{"formula": "Ca2WMoO8", "sg": "C2", "case": "Y substituting for Ca (site 1 of 2), 1 in 4", "xc": "PBE", "net spin moment of the cell [μB]": 1, "largest spin moment on one atom [μB]": 0.191}
{"formula": "Cd5ZnS5Se", "sg": "P2", "case": "Sb substituting for S (site 2 of 3), 1 in 10", "xc": "PBE+D3", "remark": "doubtful", "net spin moment of the cell [μB]": 0.332, "largest spin moment on one atom [μB]": 0.082}
{"formula": "orthorhombic CuLiBr2", "sg": "Pmn21", "case": "Cd replacing Cu, 25% Cd", "xc": "PBE", "remark": "doubtful", "net spin moment of the cell [μB]": 0.450, "largest spin moment on one atom [μB]": 0.096}
{"formula": "tetragonal AlGaP2", "sg": "P-4m2", "case": "neutral P vacancy defect, 32-atom cell", "xc": "PBEsol", "remark": "doubtful", "net spin moment of the cell [μB]": 0.476, "largest spin moment on one atom [μB]": 0.059}
{"formula": "rhombohedral CrAgTe2", "sg": "R3m", "case": "neutral C in an interstitial position, 28-atom cell", "xc": "LDA", "net spin moment of the cell [μB]": 19, "largest spin moment on one atom [μB]": 3.526}
{"formula": "tetragonal LiKTe", "sg": "P4/nmm", "case": "neutral Li-on-Te antisite, under +1.5% of biaxial strain in the (001) plane, 24-atom cell", "xc": "PBEsol", "net spin moment of the cell [μB]": 1, "largest spin moment on one atom [μB]": 0.041}
{"formula": "rhombohedral AlGa2InO6", "sg": "R3", "case": "Cd replacing In, 1 in 4", "xc": "PBE", "net spin moment of the cell [μB]": 1, "largest spin moment on one atom [μB]": 0.111}
{"formula": "matlockite-type BaFI", "sg": "P4/nmm", "case": "S replacing I, 1 in 8", "xc": "PBE", "net spin moment of the cell [μB]": 1, "largest spin moment on one atom [μB]": 0.772}
{"formula": "Mo3WS4Se4", "sg": "R3m", "case": "Br substituting for Se (next to 3 Mo), 1 in 8", "xc": "PBE+D3(BJ)", "remark": "doubtful", "net spin moment of the cell [μB]": 0.207, "largest spin moment on one atom [μB]": 0.041}
{"formula": "WMoO6", "sg": "P4cc", "case": "Ta substituting for W, 1 in 4", "xc": "PBEsol", "remark": "doubtful: the moment doesn't fit the electron count, so bands are partly filled on this k-mesh", "net spin moment of the cell [μB]": 0.530, "largest spin moment on one atom [μB]": 0.058}
{"formula": "tetragonal tungstic oxide", "sg": "P-421m", "case": "N replacing O (next to 1 W), 8.33% N", "xc": "PBE", "net spin moment of the cell [μB]": 1, "largest spin moment on one atom [μB]": 0.521}
{"formula": "trigonal Al2GaN3", "sg": "P-3m1", "case": "neutral N vacancy defect (next to 3 Al and 3 Ga), 24-atom cell", "xc": "MS2", "remark": "doubtful", "net spin moment of the cell [μB]": 0.120, "largest spin moment on one atom [μB]": 0.010}
{"formula": "orthorhombic Ti2PbBaO6", "sg": "Pmm2", "case": "N replacing O (site 4 of 4), 16.7% N", "xc": "PBE", "net spin moment of the cell [μB]": 1, "largest spin moment on one atom [μB]": 0.278}
{"formula": "fluorite strontium fluoride", "sg": "Fm-3m", "case": "neutral F vacancy defect, 24-atom cell", "xc": "PBEsol", "net spin moment of the cell [μB]": 1, "largest spin moment on one atom [μB]": 0.030}
{"formula": "trigonal Al2NP", "sg": "P3m1", "case": "Si replacing P, 1 in 9", "xc": "LDA", "remark": "doubtful: the moment doesn't fit the electron count, so bands are partly filled on this k-mesh", "net spin moment of the cell [μB]": 0.688, "largest spin moment on one atom [μB]": 0.090}
{"formula": "orthorhombic Al4GaN5", "sg": "Imm2", "case": "C replacing N (next to 2 Al and 2 Ga), 10% C", "xc": "PBE", "remark": "doubtful", "net spin moment of the cell [μB]": 0.488, "largest spin moment on one atom [μB]": 0.081}
{"formula": "tetragonal LaOH", "sg": "P4/nmm", "case": "N replacing O, 1 in 8", "xc": "r2SCAN", "remark": "doubtful", "net spin moment of the cell [μB]": 1}
{"formula": "Rb3KH2F2", "sg": "I4/mmm", "case": "neutral H vacancy, 32-atom cell", "xc": "r²SCAN+D3(BJ)-ATM", "net spin moment of the cell [μB]": 1, "largest spin moment on one atom [μB]": 0.019}
{"formula": "cubic SnSi3C4", "sg": "P-43m", "case": "Ga replacing Si, 1 in 12", "xc": "PBEsol", "remark": "doubtful", "net spin moment of the cell [μB]": 0.361, "largest spin moment on one atom [μB]": 0.025}
{"formula": "rhombohedral GeSi9", "sg": "R3m", "case": "Ga replacing Si (site 5 of 9), 1 in 36", "xc": "PBEsol0", "remark": "doubtful", "net spin moment of the cell [μB]": 0.000, "largest spin moment on one atom [μB]": 0.000}
{"formula": "zinc-blende aluminum nitride", "case": "Zn replacing Al, 12.5% Zn", "xc": "PBE", "net spin moment of the cell [μB]": 0.995, "largest spin moment on one atom [μB]": 0.157}
{"formula": "WSTe", "sg": "P-6m2", "case": "neutral S vacancy, 24-atom cell", "xc": "PBE", "net spin moment of the cell [μB]": 0.000, "largest spin moment on one atom [μB]": 0.000}
{"formula": "TiVO3", "sg": "R3c", "case": "neutral V-on-Ti antisite, 40-atom cell", "xc": "LDA", "remark": "doubtful", "net spin moment of the cell [μB]": 1.043, "largest spin moment on one atom [μB]": 1.105}
{"formula": "orthorhombic Ti2ZrHfO8", "sg": "Imm2", "case": "Ta replacing Ti (site 1 of 2), 1 in 6", "xc": "PBE", "net spin moment of the cell [μB]": 0.999, "largest spin moment on one atom [μB]": 0.230}